First-principles data

## wurtzite aluminium nitride, platinum on the aluminum site, charge -1, spin 1, about Cs symmetry, nucleus: Al with 4 N at 1.89 to 1.90 Å, 4.95 Å from the atom with the most spin
HSE results
²⁷Al quadrupolar coupling constant: 1.36 MHz
quadrupole asymmetry parameter: 0.04
net spin within the atom's Voronoi cell: 0.007 electrons
s-orbital spin population in the atom's PAW sphere: 0.002 electrons
PAW-sphere p spin population of the atom: 0.003 electrons
d contribution to the site's PAW-sphere spin magnetisation: 0.001 electrons